First-principles data

Calculations on gas-phase dissociative attachment (e + GeH(SiH3) → SiH3 + GeH⁻) with r2SCAN-D4//ωB97X-D3(BJ) (remark: not checked against measurements) yield a thermochemical threshold Eth(0 K) of 0.96 eV.